Simulation summary

Formula  Space group  Theory  Result
Ca$_{3}$La$_{5}$Te$_{8}$  R$\bar{3}$m  r2SCAN+rVV10  states at Fermi level with spin-orbit coupling 0.47 per eV per atom
La$_{2}$PdPt$_{3}$In$_{2}$  P3m1  r²SCAN  states at Fermi level with spin-orbit coupling 0.48 per eV per atom
YAuGe  P-62m  r²SCAN  states at Fermi level with spin-orbit coupling 0.12 per eV per atom
La$_{4}$Ir$_{2}$Se  R$\bar{3}$m  r2SCAN+rVV10  states at Fermi level with spin-orbit coupling 0.35 per eV per atom
Ba4SnP  P4/mmm  r²SCAN  states at Fermi level with spin-orbit coupling 0.28 per eV per atom
LaMnIrSi$_{2}$  I$\bar{4}$m2  r²SCAN  states at Fermi level with spin-orbit coupling 0.36 per eV per atom; cohesive energy with spin-orbit coupling 5.45 eV/atom
La$_{3}$Au$_{2}$Al$_{7}$  R$\bar{3}$m  r²SCAN  states at Fermi level with spin-orbit coupling 0.44 per eV per atom
antiperovskite Co$_{3}$SnC  -  r²SCAN  states at Fermi level with spin-orbit coupling 0.33 per eV per atom